First-principles data

1. Al5P2As3 (space group C2): r2SCAN+D4 calculated band gap 1.8 eV
2. InAg6Al (space group P-6m2): r²SCAN density of states within about 0.2 eV of the Fermi level 0.291 states/eV per atom
3. LaZr3 (space group P-6m2): r2SCAN+SOC energy of formation 0.1 eV/atom
4. trigonal WV3N4 (space group P3m1): AM05 (remark: doubtful: it includes the strain energy of another functional's geometry) energy of formation -0.7 eV/atom
5. orthorhombic GaAl2Bi3 (space group Pmn2_1), on the lattice of GaAl2Sb3: B1WC calculated smallest direct gap 0.454 eV
6. Si7Ge9 (space group P3m1): evGW@r2SCAN calculated smallest direct gap 1.051 eV
7. rhombohedral Ga3AlP4 (space group R3m): SG4 calculated band gap 1.4 eV
8. orthorhombic Nb3Ti2Mo (space group Amm2): PBEsol+DMFT largest lasting moment of a d shell in the paramagnet 0.233 μB, largest instantaneous moment of a d shell 1.763 μB, mass enhancement of the quasiparticles 1.162
9. TiZr2Zn3 (space group P4/mmm): r²SCAN volume 17 Å³/atom
10. tetragonal MoGeSi (space group I4mm): HSE elastic Debye temperature 655.7 K
11. Cu2CdPbS4 (space group I-42m), on the lattice of Cu2CdGeS4: HSE calculated band gap 0.4 eV
12. Al2Si (space group P-3m1): DFT-LDA lowest optical phonon at the zone centre (negative if imaginary) 205.2 cm⁻¹
13. monoclinic HgGaAlTe2Se2 (space group C2): PET-OMAD-S+D3(BJ) (machine-learned potential) energy of formation -0.4 eV/atom
14. ScFeO3 (space group Amm2): GGA-PBEsol (remark: not the ground state; without LO-TO splitting) top optical phonon 649 cm-1
15. cubic In2Ge2S7 (space group Fd-3m): HSE energy of formation -0.2 eV/atom
16. orthorhombic Ti2MoAu (space group Ama2): PET-OMAD-S (machine-learned potential) (remark: without LO-TO splitting) top optical phonon 311 cm-1